DFT (r2SCAN) predicts that Ti₃NbGaGe₇ in Pmm2, orthorhombic has a shear modulus of 85 GPa and a Young's modulus of 206 GPa.
r2SCAN+rVV10 predicts that SnTe in Cmcm, orthorhombic has a shear modulus of 19 GPa and a Young's modulus of 47 GPa. Experimentally, SnTe (Fm-3m) has a shear modulus of 19.7 GPa (ultrasonic pulse echo) and a Young's modulus of 51.2 GPa (ultrasonic pulse echo).
DFT (r2SCAN) predicts that Na₂Si₂O₅ in P2/c, monoclinic has a shear modulus of 26 GPa and a Young's modulus of 68 GPa. As measured, Na2Si2O5 (amorphous) has a shear modulus of 22.9 GPa and a Young's modulus of 60.3 GPa.
DFT (r2SCAN) gives MgBeSiC₂ in P3m1, trigonal a shear modulus of 135 GPa and a Young's modulus of 318 GPa.
DFT (r2SCAN) gives Ru₄ZnSi₃ in Im3̄m, cubic a shear modulus of 131 GPa and a Young's modulus of 338 GPa.
r2SCAN+rVV10 predicts that Li₂VF₆ in Pnma, orthorhombic has a shear modulus of 22 GPa and a Young's modulus of 54 GPa.
DFT (r2SCAN) gives NiRh₃ in I4/mmm, tetragonal a shear modulus of 132 GPa and a Young's modulus of 339 GPa.
DFT (r2SCAN) predicts that V₃MoC₃ in I4̄3m, cubic has a shear modulus of 177 GPa and a Young's modulus of 432 GPa.
DFT-PBEsol predicts that NaLaTa₂O₇ in Imma, orthorhombic has a shear modulus of 101 GPa and a Young's modulus of 248 GPa.
r2SCAN+rVV10 predicts that La₂SnO₂S₃ in Pnma, orthorhombic has a shear modulus of 40 GPa and a Young's modulus of 101 GPa.
DFT (r2SCAN) gives Tl₄Ru₄O₁₃ in R3̄m, rhombohedral a shear modulus of 82 GPa and a Young's modulus of 208 GPa.
DFT (r2SCAN) predicts that Sr₅O(PO₄)₃ in P6₃/m, hexagonal has a shear modulus of 40 GPa and a Young's modulus of 103 GPa.
r2SCAN+rVV10 gives NaSnP in R3m, rhombohedral a shear modulus of 23 GPa and a Young's modulus of 56 GPa.
DFT (r2SCAN) gives YNb₃O₆ in P6₃22, hexagonal a shear modulus of 108 GPa and a Young's modulus of 268 GPa.
DFT (r2SCAN) gives Ra4CuAsS3 in P63/mmc a shear modulus of 24 GPa and a Young's modulus of 61 GPa.
r2SCAN+rVV10 predicts that TlIn₃(BO₃)₄ in R3̄c, rhombohedral has a shear modulus of 70 GPa and a Young's modulus of 184 GPa.
r2SCAN+rVV10 predicts that K₅In(CN₂)₃ in P1, triclinic has a shear modulus of 12 GPa and a Young's modulus of 33 GPa.
DFT (r2SCAN) predicts that PdPtGa2Al in P3m1 has a shear modulus of 55 GPa and a Young's modulus of 148 GPa.
DFT (r2SCAN) predicts that CsBa₁₁La₄Au₂₄Zn₈ in P6/mmm, hexagonal has a shear modulus of 16 GPa and a Young's modulus of 43 GPa.
r2SCAN+D4 gives ErCl₂ in R3m, rhombohedral a shear modulus of 15 GPa and a Young's modulus of 37 GPa.
r2SCAN+rVV10 gives NaMoAs in P63/m a shear modulus of 24 GPa and a Young's modulus of 62 GPa.
DFT (r2SCAN) predicts that In₂Ge₂S₅ in Pna2₁, orthorhombic has a shear modulus of 12 GPa and a Young's modulus of 31 GPa.
r2SCAN+rVV10 gives ordered Mg₀.₂₅Zn₀.₇₅O in Pmn2₁, orthorhombic a shear modulus of 42 GPa and a Young's modulus of 116 GPa.
DFT-PBEsol predicts that Li₃VO₄ in Pmn2₁, orthorhombic has a shear modulus of 33 GPa and a Young's modulus of 85 GPa.
r2SCAN+rVV10 predicts that Cs2PbC14Bi6 in Pm has a shear modulus of 30 GPa and a Young's modulus of 75 GPa.
DFT (r2SCAN) predicts that ZnS in P4₂/mnm, tetragonal has a shear modulus of 22 GPa and a Young's modulus of 61 GPa. As measured, ZnS (F-43m) has a Young's modulus of 74.5 GPa (Cleartran). As measured, ZnS (sphalerite, F-43m) has a shear modulus of 32.3 GPa (isotropic polycrystalline average).
DFT (r2SCAN) gives ZrFeP in P-62m a shear modulus of 100 GPa and a Young's modulus of 251 GPa.
DFT (r2SCAN) gives CaCu₄Al in Cmmm, orthorhombic a shear modulus of 44 GPa and a Young's modulus of 114 GPa.
DFT (r2SCAN) gives CoTi₇O₁₆ in P2₁/m, monoclinic a shear modulus of 64 GPa and a Young's modulus of 174 GPa.
DFT (r2SCAN) gives MgBe₂F₆ in C2, monoclinic a shear modulus of 8 GPa and a Young's modulus of 20 GPa.
DFT-PBEsol gives Sc₄Ru₃Sn in P4/mmm, tetragonal a shear modulus of 53 GPa and a Young's modulus of 142 GPa.
DFT (r2SCAN) predicts that Ca₃TeO₆ in P3̄1c, trigonal has a shear modulus of 48 GPa and a Young's modulus of 124 GPa.